First-principles data

According to GW (G0W0 from PBE), monoclinic AlB2N3 (space group Cm, no. 8) has a theoretical E_g (direct) of 4.683 eV. According to PBE0, orthorhombic ordered Sn0.5Si0.5O2 (space group Cmmm, no. 65) has a theoretical E_g (direct) of 4.805 eV. At the HSE06@PBE level, rock-salt CaS shows a theoretical E_g (direct) of 4.478 eV. Experimentally, it has a smallest direct gap of 5.34 eV (NaCl type, single crystal, 2 K, direct gap at X point). According to DFT-LDA, rhombohedral Ga6AlP2As5 (space group R3m, no. 160) has a theoretical E_g (direct) of 0.746 eV. According to B3PW91, CsPbI2Br perovskite (space group P4/mmm, no. 123) has a theoretical E_g (direct) of 2.367 eV. According to HSE06@PBE, monoclinic K2Hg3Ge2S8 (space group C2, no. 5) has a theoretical E_g (direct) of 2.981 eV. According to HSE03, Mg2CrMoO8 (space group Amm2) has a theoretical E_g (direct) of 3.565 eV. According to GGA-PBE, monoclinic KBiZr2O6 (space group C2/m, no. 12) (under biaxial strain of +1.5% in the (010) plane) has a theoretical E_g (direct) of 3.054 eV.